Simulation summary

Task: estimate the r²SCAN+rVV10 result for C28H22Cl2N2 (P-1, #2).
Answer: electron mass (at 4° from a) 2.1 m_e, electron mass (at 4° from the normal to the ac plane) 6.5 m_e and electron mass (at 2° from the normal to the ab plane) 14 m_e

Q: What does r²SCAN+U+rVV10 give for MgFe2Cl8 (C2/m, #12)?
A: The electron mass (along c) is 8.8 m_e.

Q: What does r²SCAN+U give for FeAlO(PO4) (P2_1/c, #14)?
A: The electron mass (at 9° from c) is 0.92 m_e, the electron mass (along b) is 1.1 m_e and the electron mass (at 9° from the normal to the bc plane) is 1.3 m_e.

Q: What does r²SCAN give for Na3AuS2 (R-3c)?
A: The electron mass (in the ab plane) is 1.7 m_e and the electron mass (along c) is 0.19 m_e.

Q: What does r²SCAN give for TlHP2O6 (P-1, #2)?
A: The electron mass (at 7° from a) is 0.79 m_e, the electron mass (at 24° from [111]) is 1.0 m_e and the electron mass (at 6° from [1−11]) is 1.6 m_e.

Task: estimate the r²SCAN+rVV10 result for KSrPS4 (Pnma, #62).
Answer: electron mass (along b) 0.51 m_e and electron mass (along c) 1.3 m_e

Task: estimate the r²SCAN+rVV10 result for C11H8N3NiS4 (P-1, #2).
Answer: electron mass (at 22° from [1−10]) 14 m_e and electron mass (at 11° from [01−1]) 21 m_e

Q: What does r²SCAN+U give for Na2CrCl6 (P21/c)?
A: The electron mass (along c) is 1.9 m_e, the electron mass (along b) is 4.5 m_e and the electron mass (normal to the bc plane) is 15 m_e.